Substitutional aluminum (Al(Au)) in Au was studied in RPBE (remark: the same calculation in PBEsol missed its lab check), where its isotropic principal value of the elastic dipole (positive if it expands the crystal) equals -2.5 eV.
Within r2SCAN+rVV10 on rev-vdW-DF2 geometries, an ordered monolayer of the alcohol C4H10O (R-OH → RO* + H*, R = butyl, H* on a surface anion) on bare anatase TiO2(101) (2.58 molecules per nm², 1 per cell) (remark: this kind of calculation missed its lab check; such changes were mostly too negative; protons moved, so the layer isn't quite the equation's product) is found to have a change in work function on coating (the step in the vacuum level, with no band bending) of -1.89 eV.
An O atom (bonded to C, and to Ge of the surface; accepting an H bond from O) of intact adsorbed acetylacetone (enol) on bare Ge(100) in the p(2×2) buckled-dimer reconstruction (adsorbed at an areal density of 0.78/nm²) was studied in r2SCAN ΔSCF on r2SCAN+rVV10 geometries, where its core-level O 1s binding energy (from the vacuum level of the adsorbate-free surface, calibrated to one measured line) equals 536.00 eV.
gaseous ZrCp(OH)2 (name: (cyclopentadienyl)dihydroxozirconium) was studied in PBE0-D3(BJ)//ωB97X-D3(BJ) (remark: not checked against measurements), where its vertical ionization energy equals 6.00 eV and its adiabatic ionization energy equals 5.92 eV.
Within r2SCAN+rVV10, a C atom (bonded to H and 2 C; C-C 1.38 to 1.40 Å; one of 2 alike) of gaseous benzaldehyde (isolated molecule) is found to have a bond length C-H of 1.08 Å.
Within hybrid DFT (HSE06), a Si atom (bonded to 1 O at 1.65 Å, 1 Br at 2.24 Å and 2 Si at 2.29 to 2.31 Å; bonded to the added Br; 0.8 Å into the Si from the Si/SiO2 interface at the channel's upper face) at a Si dangling bond (backed by two Si and one O) with added Br (charge 0; 0.2 Å into the Si from the Si/SiO2 interface at the channel's upper face) in a stack of HfO2/SiO2 on a (001)-oriented silicon substrate (remark: one small model of the interface) is found to have an intrinsic-atomic-orbital (IAO) charge of Si (ground state) of 0.76 e.
The reaction Si2H6(g) → SiH3* + SiH3* (dissociative adsorption) at the two atoms of one dimer (bare Si and bare Si) on chlorine-passivated (2×1) reconstruction of the silicon (001) surface, outside the reaction site (slab model with a 2.36 nm² lateral cell) was studied in r2SCAN+rVV10 (remark: not checked against measurements), where its adsorption energy before reaction (negative if bound) equals -0.66 eV and its reaction energy (from the separated reactants to the product) equals -2.68 eV.
Within LAK on r2SCAN geometries, an O atom (bonded to 4 In; 3.17 Å from the defect) at an O vacancy (charge +2; the missing O was bonded to 3 In and 1 Ga; nearest metals In at 2.1 Å, Ga at 2.1 Å, In at 2.4 Å, In at 2.7 Å and Ga at 3.1 Å) in amorphous indium gallium oxide with an atomic In:Ga ratio of 2:1 (remark: such values missed their lab check; a learned potential made the glass) is found to have a quadrupole coupling C_Q of ¹⁷O of 1.97 MHz.